Hg2Mg3ZnS4Se2 [Pm] by r²SCANh (remark: doubtful: it includes the strain energy of another functional's geometry) → mixing energy relative to HgZn2S2Se and HgMg2S2Se in the R3m structure 4.600 meV/atom